ωB97M-V//r²SCAN+rVV10 gives trimethoxy(propyl)silane adsorbed on Si(100)-(2×1), with one H on each dimer atom (1.18 nm² cell) (remark: not checked against measurements) a molecular E_ads, negative for exothermic adsorption of -0.60 eV.

ωB97M-V//ωB97X-D3(BJ) gives gaseous MoOCl(NEt2) (name: chloro(diethylamido)oxomolybdenum) (remark: not checked against measurements; a ground state's spin is unsure) an adiabatic ionization energy of 7.36 eV, a vertical electron affinity of 1.09 eV and an EA (adiabatic) of 1.41 eV.

r²SCAN+rVV10 gives the reaction C4H11OSi* → CH3* + C3H8OSi* at a full inhibitor layer of methoxytrimethylsilane (bound by SiMe3(OMe) → SiC4H11O* + ½ H2; 2.7 per nm²) on W (110), bare (A = 1.48 nm² per cell) (remark: this method missed its lab check on layers' densities and losses; a product that is written as adsorbed lies loose; other bonds change too; some of the layer's molecules broke further as it was packed; the products may lie far above their lowest places) an E_rxn, adsorbed final state of 0.24 eV.

RPBE//rev-vdW-DF2 gives *MoCl₅ → *MoCl₄ + *Cl on Mo(110) predosed with hydrogen to 10.7 atoms nm⁻² (in-plane cell area 1.12 nm²) (remark: the layer rearranges into a higher form than its reference, and a lower one may exist; an adsorbed state may be short-lived; it may split as it lands; a ligand has nearly left the adsorbed molecule; the saddle has no imaginary mode on a rigid slab) an ETS − EIS, with the adsorbed reactant as initial state of 0.02 eV.

ωB97M-V//ωB97X-D3(BJ) predicts that gaseous MoOF⁻ (triplet, anion of: fluorooxomolybdenum) (remark: the singlet is spin-contaminated, so the true gap is probably about twice this) has a triplet-to-singlet electronic energy change of 0.39 eV.

r²SCAN + T-matrix predicts that interstitial Cu in zinc-blende BP in F-43m (charge +1) (remark: not checked against measurements) has a phonon frequency at the scattering resonance of 3.7 THz.

LAK on r²SCAN geometries gives an O atom (neighbours Ga at 1.83 Å (which has 4 O), Zn at 1.96 Å (5 O), In at 2.04 Å (4 O); 2.84 Å from the defect) at an O vacancy (charge +1; the missing O was bonded to 2 In, 1 Ga and 1 Zn; nearest metals In at 2.0 Å, In at 2.0 Å, Ga at 2.2 Å, Zn at 2.5 Å and Zn at 3.6 Å) in amorphous In-Ga-Zn oxide (In:Ga:Zn = 1:3:2) (remark: not checked against measurements; a learned potential made the glass; this form is never the stable one in HSE06) an isotropic component of the ¹⁷O hyperfine tensor of -59.3 MHz, a ¹⁷O hyperfine coupling Axx (smallest-magnitude principal value) of -48.3 MHz, a ¹⁷O hyperfine principal value (intermediate in magnitude) of -48.7 MHz and an oxygen-17 principal hyperfine parameter A of largest magnitude of -81.0 MHz.

ωB97M-V//ωB97X-D3(BJ) gives the gas-phase dissociation AlH3(NMe3) → AlH3 + NMe3 (remark: not checked against measurements) a ΔE_diss(0 K) of 1.36 eV.

PBE0-D3(BJ)//ωB97X-D3(BJ) gives the reaction SbFBr(g) + e⁻ → SbF(g) + Br⁻(g) (remark: not checked against measurements) a thermochemical threshold at 0 K of -0.41 eV.

HISS + transition-state theory with r²SCAN prefactors gives interstitial H in amorphous InGaZnO4 (cooled at 270 K/ps) (remark: a learned potential made the glass; the activation energy is too high, to judge by measurements) a sample-to-sample spread (σ) of the diffusion activation energy Ea, q = +1, over 100–400 °C of 0.17 eV.

CCSD(T)//ωB97X-D3(BJ) predicts that the Br-loss channel forming HfClBr₂⁻ in DEA to gaseous HfClBr₃ (remark: not checked against measurements) has a thermochemical threshold at 0 K of 3.02 eV.

r²SCAN+rVV10//rev-vdW-DF2 predicts that the dissociation of adsorbed SiH₂CH₃ into adsorbed CH₃ and SiH₂ on the Si-terminated CoSi₂(111) surface (remark: not checked against measurements) has a reaction energy for separately adsorbed reactants and products of -0.21 eV.